DFT results

## AlMoVTi [F-43m, No. 216]
r²SCAN results
occupation n_3p per Al atom: 2.5
Al 3p-band center vs. E_F (occupied states): -2.85 eV

## In₂Zn₁₅Sc₂ [R-3m, No. 166]
r²SCAN results
occupation n_5p per In atom: 3.3
In 5p-band center vs. E_F (occupied states): -3.99 eV

## Ti₃CuS₆ [R-3, No. 148]
r²SCAN results
occupation n_3d per Cu atom: 9.6
Cu 3d-band center vs. E_F (occupied states): -2.74 eV
occupation n_3d per Ti atom: 2.7
Ti 3d-band center vs. E_F (occupied states): -3.59 eV
occupation n_3p per S atom: 4.6
S 3p-band center vs. E_F (occupied states): -3.92 eV

## SnN₂Te₂ [C2/m, No. 12]
r2SCAN+rVV10 results
occupation n_5s per Te atom: 1.8
Te 5s-band center vs. E_F (occupied states): -10.60 eV
occupation n_5p per Te atom: 4.2
Te 5p-band center vs. E_F (occupied states): -1.98 eV